DFT results

CuZn2InSe4 [I-42m] | HSE06 hybrid DFT | theoretical minimum direct band gap 1.48 eV | theoretical SOC-corrected band gap 1.38 eV
zircon LuO₄V | HSE06 hybrid DFT | static relative permittivity 11.8
InLaNi₂ [Pmma], (001) slab | the study of adsorption in the RPA (on RPBE's orbitals and structures) | RPA energy of atop CO relative to its most stable non-atop site 0.00 eV
AlAsCdSe [R3m] | HSE06 hybrid DFT | theoretical energy band gap 1.96 eV